Computed values

formula, system, theory, remark, distance between the attacked P and the leaving O [angstrom], internuclear distance r between the attacked phosphorus and the chlorine of the attacking molecule [angstrom], Cl(molecule)–H(transferred) distance [angstrom], r(leaving O···transferred H) [angstrom]
PSG with a cation fraction P/(P + Si) of 1/9 (model Si32P4O74), "reaction P-O + HCl → P-Cl + H-O of one molecule with one P-O bond, at one 1.58 Å bond picked for a low transition state, with the attacked P bonded to 4 O, and the leaving O to 1 P and 1 Si at an angle of 137° to the bond, in the product", r2SCAN+rVV10, the glass is a bond-switching model, 3.03, 1.98, 4.25, 0.98